{"formula": "Ge2Bi2SeSTe3", "sg": "Cm", "xc": "PBE", "remark": "doubtful: the gap is so narrow that the bands may be crossed or inverted", "calculated Eg (direct) [eV]": 0.272}
{"formula": "hexagonal cadmium telluride", "xc": "r²SCAN+D3(BJ)", "bulk modulus K [GPa]": 42, "observed": "CdTe (F-43m): bulk modulus 42.1 GPa"}